Ca2NI in P63/mmc (+3% biaxial strain in the (10-10) plane, other dimensions held) was studied in r²SCAN, where its static dielectric constant equals 16.1.
MgCdAs4 in F222, No. 22 (1 + 1 superlattice) was studied in GGA-PBEsol (remark: doubtful), where its static dielectric constant equals 17.2.
Within GGA-PBEsol, Li2ClI in I-42d, No. 122 (-1.5% biaxial strain in the (001) plane) is found to have a static dielectric constant of 5.1.
Within GGA-PBEsol, K2ScInO4 in P2/m, No. 10 is found to have a static dielectric constant of 14.8.
Within r²SCAN+D4, LiLa2CuO2Te2 in P-4m2, No. 115 is found to have a static dielectric constant of 17.3.
Within r²SCAN, ceria (CeO2) (-3% biaxial strain in the (110) plane) is found to have a static dielectric constant of 25.5. Experimentally, unstrained CeO2 (cubic, Fm-3m) has a static permittivity of 26.
Within r²SCAN, BeZnGe2N4 in I-4, No. 82 (at 3 GPa) is found to have a static dielectric constant of 9.5.
Within r²SCAN+D3(BJ), ScBr3 in Pm-3m, No. 221 is found to have a static dielectric constant of 28.8.
Within GGA-PBEsol, SrSiF6 in Fm-3m, No. 225 is found to have a static dielectric constant of 4.2.
Within GGA-PBEsol, BeCdSe2 in Cm, No. 8 (-2.25% biaxial strain in the (010) plane, other dimensions held) is found to have a static dielectric constant of 9.7.
Lu2OSeF2 in R-3m, No. 166 (-1% biaxial strain in the (11-20) plane) was studied in r²SCAN, where its static dielectric constant equals 14.4.
Within GGA-PBEsol, Na2YBiTe4 in P2/m, No. 10 (-2% biaxial strain in the (100) plane) is found to have a static dielectric constant of 22.5.
Within r²SCAN, CaPbSO6 in P312 is found to have a static dielectric constant of 15.1.
BaSrMgP2 in Cm, No. 8 was studied in GGA-PBEsol (remark: doubtful), where its static dielectric constant equals 16.5.
RbAlIn2Cl6 in R3, No. 146 was studied in GGA-PBEsol, where its static dielectric constant equals 13.9.
Within GGA-PBEsol, NaMg2AlTe4 in I-42m, No. 121 is found to have a static dielectric constant of 8.1.